{"compound": "ordered Rb₀.₅K₀.₅O", "space_group": "C2/m, monoclinic", "system": "2/2 superlattice", "method": "DFT (PBEsol)", "volume [Å³ per atom]": 20.1}
{"compound": "V₆RhGa", "space_group": "Pm-3, cubic", "method": "r2SCAN meta-GGA", "energy of formation [eV per atom]": -0.31}
{"compound": "Zr₂GaC", "space_group": "R3m, rhombohedral", "method": "SevenNet-0 (machine-learned potential)", "shear modulus (Hill average) [GPa]": 37.36, "Young's modulus (Hill average) [GPa]": 101.3, "elastic constant C11 [GPa]": 171.5, "elastic constant C12 [GPa]": 79.68, "elastic constant C13 [GPa]": 96.62, "elastic constant C33 [GPa]": 168.9}
{"compound": "Ag2Zn2InGa", "space_group": "Pm", "method": "DFT-LDA", "theoretical band gap [eV]": 0.00}